DFT results

## ionizing electron–Fe(PF3)3 collision producing Fe(PF3)2 + PF3⁺ + 2e in the gas phase
PBE0-D3(BJ)//ωB97X-D3(BJ) results
remark: not checked against measurements
thermodynamic threshold (T = 0 K): 12.83 eV

## gas-phase ion-pair formation e⁻ + PCl2(OtBu) → PCl(OtBu)⁺ + Cl⁻ + e⁻
B2GP-PLYP-D3(BJ)//ωB97X-D3(BJ) results
remark: not checked against measurements
thermodynamic threshold (T = 0 K): 6.92 eV

## gas-phase dissociative ionization e⁻ + AlMe3(AsH3) → AlMe3 + AsH3⁺ + 2 e⁻
B2GP-PLYP-D3(BJ)//ωB97X-D3(BJ) results
remark: not checked against measurements
thermodynamic threshold (T = 0 K): 10.02 eV

## electron-induced fragmentation of gas-phase ZnCl into Cl⁺, a neutral zinc atom and 2 outgoing electrons
ωB97M-V//ωB97X-D3(BJ) results
remark: not checked against measurements
thermodynamic threshold (T = 0 K): 15.11 eV

## gas-phase dissociative electron attachment e⁻ + C5Me5H → C9H13⁻ (SMILES CC1=C(C)C(C)=C(C)[CH]1) + CH3, parent molecule: pentamethylcyclopentadiene
ωB97M-V//ωB97X-D3(BJ) results
remark: not checked against measurements
thermodynamic threshold (T = 0 K): 1.58 eV

## gas-phase dissociative ionization e⁻ + Hf(MeCp)(NMe2) → Hf(MeCp)⁺ + NMe2 + 2 e⁻
ωB97M-V//ωB97X-D3(BJ) results
remark: not checked against measurements; a ground state's spin is unsure; spin-contaminated
thermodynamic threshold (T = 0 K): 9.73 eV

## ionizing electron–FeCl2(CO)3 collision producing FeCl2(CO)2 + CO⁺ + 2e in the gas phase
ωB97M-V//ωB97X-D3(BJ) results
remark: not checked against measurements; a ground state's spin is unsure
thermodynamic threshold (T = 0 K): 14.38 eV

## gas-phase dissociative electron attachment e⁻ + InCl(OiPr) → In(OiPr)⁻ + Cl
r2SCAN-D4//ωB97X-D3(BJ) results
remark: not checked against measurements
thermodynamic threshold (T = 0 K): 1.94 eV

## gas-phase dissociative ionization e⁻ + ZnEt(OMe) → ZnEt⁺ + OCH3 + 2 e⁻
r2SCAN-D4//ωB97X-D3(BJ) results
remark: not checked against measurements
thermodynamic threshold (T = 0 K): 10.54 eV

## the gas-phase ion-pair formation e⁻ + CoBr3 → CoBr2⁺ + Br⁻ + e⁻
r2SCAN-D4//ωB97X-D3(BJ) results
remark: not checked against measurements; a ground state's spin is unsure
thermodynamic threshold (T = 0 K): 8.30 eV

## gas-phase ion-pair formation e⁻ + AlMeBr → AlMe⁺ + Br⁻ + e⁻
r2SCAN-D4//ωB97X-D3(BJ) results
remark: not checked against measurements
thermodynamic threshold (T = 0 K): 7.53 eV

## electron-induced loss of a singly charged chlorine cation from gas-phase NiCl(OH) leaving neutral Ni(OH) and 2 free electrons
PBE0-D3(BJ)//ωB97X-D3(BJ) results
remark: not checked against measurements
thermodynamic threshold (T = 0 K): 17.23 eV

## dissociative electron attachment to gas-phase Pd(OAc) giving Pd⁻ + OAc
ωB97M-V//ωB97X-D3(BJ) results
remark: not checked against measurements
thermodynamic threshold (T = 0 K): 2.60 eV

## the gas-phase dissociative electron attachment e⁻ + WHCl5 → WCl5 + H⁻
r2SCAN-D4//ωB97X-D3(BJ) results
remark: not checked against measurements
thermodynamic threshold (T = 0 K): 0.76 eV

## gas-phase electron–SiClBrI2 collision process yielding the SiBrI2⁺ fragment ion, a neutral Cl atom and 2 free electrons
r2SCAN-D4//ωB97X-D3(BJ) results
remark: not checked against measurements
thermodynamic threshold (T = 0 K): 11.64 eV

## ionizing electron–Mo(NH2)3 collision producing Mo(NH2)2 + NH2⁺ + 2e in the gas phase
r2SCAN-D4//ωB97X-D3(BJ) results
remark: not checked against measurements
thermodynamic threshold (T = 0 K): 14.54 eV

## gas-phase ion-pair formation e⁻ + Si(O)MeF → Si(O)Me⁺ + F⁻ + e⁻
ωB97M-V//ωB97X-D3(BJ) results
remark: not checked against measurements
thermodynamic threshold (T = 0 K): 11.19 eV

## gas-phase dissociative electron attachment e⁻ + Ge(OH)(Me-amd) → Ge(Me-amd)⁻ (rearranged) + OH, Me-amd: N,N'-dimethylacetamidinato
r2SCAN-D4//ωB97X-D3(BJ) results
remark: not checked against measurements
thermodynamic threshold (T = 0 K): 3.94 eV

## gas-phase ion-pair formation e⁻ + InMe2(CH2Ph) → InMe2⁺ + CH2Ph⁻ + e⁻
ωB97M-V//ωB97X-D3(BJ) results
remark: not checked against measurements
thermodynamic threshold (T = 0 K): 7.22 eV

## gas-phase electron-impact dissociative ionization e + B(SiH3)Cl2 → BCl2⁺ + SiH3 + 2e
r2SCAN-D4//ωB97X-D3(BJ) results
remark: not checked against measurements
thermodynamic threshold (T = 0 K): 10.83 eV

## gas-phase ion-pair formation e⁻ + SiH(OMe)2 → SiH(OMe)⁻ + OCH3⁺ (rearranged) + e⁻
CCSD(T)//ωB97X-D3(BJ) results
remark: not checked against measurements
thermodynamic threshold (T = 0 K): 10.12 eV

## gas-phase dissociative electron attachment e⁻ + Ta(NEt2)3 → Ta(NEt2)2⁻ + NEt2
PBE0-D3(BJ)//ωB97X-D3(BJ) results
remark: not checked against measurements; a ground state's spin is unsure
thermodynamic threshold (T = 0 K): 3.41 eV

## gas-phase dissociative electron attachment e⁻ + BMe2(OtBu) → BMe2 + OtBu⁻
PBE0-D3(BJ)//ωB97X-D3(BJ) results
remark: not checked against measurements
thermodynamic threshold (T = 0 K): 3.88 eV

## the gas-phase dissociative ionization e⁻ + Mo(CF3)Cl5 → MoCl5 + CF3⁺ + 2 e⁻
ωB97M-V//ωB97X-D3(BJ) results
remark: not checked against measurements
thermodynamic threshold (T = 0 K): 9.19 eV

## the gas-phase dissociative ionization e⁻ + GaMe2(OEt) → GaMe(OEt) + CH3⁺ + 2 e⁻
PBE0-D3(BJ)//ωB97X-D3(BJ) results
remark: not checked against measurements
thermodynamic threshold (T = 0 K): 13.08 eV

## the gas-phase dissociative ionization e⁻ + Bi(OMe)3 → Bi(OMe)2⁺ + OCH3 + 2 e⁻
r2SCAN-D4//ωB97X-D3(BJ) results
remark: not checked against measurements
thermodynamic threshold (T = 0 K): 9.70 eV

## gas-phase dissociative electron attachment e⁻ + S(OH)(OEt) → S(OEt) + OH⁻
CCSD(T)//ωB97X-D3(BJ) results
remark: not checked against measurements
thermodynamic threshold (T = 0 K): 1.32 eV

## gas-phase dissociative ionization e⁻ + Zr(NH2)3(NMe2) → Zr(NH2)3 + NMe2⁺ + 2 e⁻
B2GP-PLYP-D3(BJ)//ωB97X-D3(BJ) results
remark: not checked against measurements; a ground state's spin is unsure; the ion is taken intact, though it has a lower isomer
thermodynamic threshold (T = 0 K): 12.64 eV

## electron-induced fragmentation of gas-phase CuF into F⁺, a neutral copper atom and 2 outgoing electrons
ωB97M-V//ωB97X-D3(BJ) results
remark: not checked against measurements
thermodynamic threshold (T = 0 K): 21.64 eV

## gas-phase dissociative electron attachment e⁻ + InH2(OSiMe3) → InH2 + OSiMe3⁻
ωB97M-V//ωB97X-D3(BJ) results
remark: not checked against measurements
thermodynamic threshold (T = 0 K): 1.22 eV

## gas-phase ion-pair formation e⁻ + InCl3(NHMe2) → InCl2(NHMe2)⁺ + Cl⁻ + e⁻
r2SCAN-D4//ωB97X-D3(BJ) results
remark: not checked against measurements
thermodynamic threshold (T = 0 K): 7.28 eV

## gas-phase dissociative ionization e⁻ + StBu → tBu + S⁺ + 2 e⁻, parent molecule: tert-butanethiyl radical
B2GP-PLYP-D3(BJ)//ωB97X-D3(BJ) results
remark: not checked against measurements
thermodynamic threshold (T = 0 K): 13.14 eV